Calculated properties

Compound & Space group & Case & Theory & Remark & Density of states within about 0.4 eV of the Fermi level [states/eV per atom] \\
\hline
TiCo$_6$P$_4$ (titanium cobalt phosphide) & P$\bar{6}$m2 & Cl incorporated on the P sublattice (Cl$_{P}$) (6-fold site), substituted fraction x = 1/12 & r²SCAN & - & 0.811 \\
Ca$_3$GaN (calcium gallium nitride) & Pm$\bar{3}$m & P incorporated on the N sublattice (P$_{N}$), substituted fraction x = 1/7 & HSE06 & doubtful: the average over energy may be far from the value at the Fermi level itself, and can even change the other way & 0.506 \\
intermetallic Sc$_4$Pt$_2$PdAg & R$\bar{3}$m & neutral Sc on the Ag site (Sc$_{Ag}$), supercell of 32 atoms & BEEF-vdW & - & 0.914 \\
Ni2CuSb & Fm-3m & neutral Cu vacancy, 32-atom cell & PBEsol & - & 0.551 \\
Sc2ZrGa2 & P4/mbm & - & r²SCAN & - & 1.049 \\
intermetallic RbBi$_2$ & Fd$\bar{3}$m & neutral Rb vacancy defect (Vac$_{Rb}$), supercell of 24 atoms & optB88-vdW & doubtful: the k-mesh, or the interpolation on it, may be too coarse & 0.306 \\
Sc6InGa & P4/mmm & Ta substituting for Sc (next to 4 In and 8 Sc), 1 in 24 & optB88-vdW & - & 1.334 \\
Nb4GaC2P & P-6m2 & Li substituting for Ga, 1 in 4 & HISS & - & 0.271 \\